Computed values

Task: estimate the MACE-MPA-0 (machine-learned potential) result for orthorhombic BaIn2S2Se2 [Cccm] (remark: without LO-TO splitting).
Answer: top optical phonon 319 cm⁻¹

Q: What does SevenNet-l3i5 (machine-learned potential) give for orthorhombic Lu2Ni2Al [Immm] (remark: without LO-TO splitting)?
A: The top optical phonon is 298 cm⁻¹.